First-principles data

Task: estimate the DFT-r2SCAN result for antifluorite Rb2O in Fm-3m.
Answer: formation energy -1.06 eV per atom
Measurements on it find a formation enthalpy of -330 kJ/mol (antifluorite, 298 K).

Q: What does r²SCAN+rVV10 give for Cu5Sn7 in I4mm?
A: The formation energy is 0.12 eV per atom.

Task: estimate the r²SCAN+rVV10 result for changchengite (BiIrS).
Answer: formation energy -0.36 eV per atom

Task: estimate the r²SCAN+rVV10 result for ilmenite-type MnGeO3 in R-3.
Answer: formation energy -1.95 eV per atom

Q: What does DFT-r2SCAN give for pyrochlore Pt2In2O7?
A: The formation energy is -1.29 eV per atom.

Q: What does DFT-r2SCAN give for Ac2InTe in P4/mmm?
A: The formation energy is -1.13 eV per atom.

Q: What does r²SCAN+U+rVV10 give for MgO?
A: The formation energy is -3.05 eV per atom.
When it is measured, the formation enthalpy is -601.5 kJ/mol (periclase, 298 K, assessed for consistency with phase equilibria).

Task: estimate the r²SCAN+rVV10 result for Y3Te2S in C2/m.
Answer: formation energy -1.79 eV per atom

Task: estimate the DFT-r2SCAN result for HfTa2B2 in Immm.
Answer: formation energy -0.51 eV per atom

Task: estimate the r²SCAN+U+rVV10 result for hexagonal delafossite CuScO2.
Answer: formation energy -2.67 eV per atom

Task: estimate the HSEsol result for Cs16NaAg7Nd8Br48 in Fm-3m.
Answer: formation energy -1.78 eV per atom

Task: estimate the DFT-r2SCAN result for Lu2RuAl4Ge2 in I4/mmm.
Answer: formation energy -0.69 eV per atom

Task: estimate the DFT-r2SCAN result for Cs2ZrAs2O8 in Pnma.
Answer: formation energy -2.10 eV per atom

Q: What does DFT-r2SCAN give for TlCrTe2 in P-3m1?
A: The formation energy is -0.45 eV per atom.

Q: What does DFT-r2SCAN give for MgB7 in Imma?
A: The formation energy is -0.16 eV per atom.

Task: estimate the r²SCANh result for ZrNiSn half-Heusler.
Answer: formation energy -0.80 eV per atom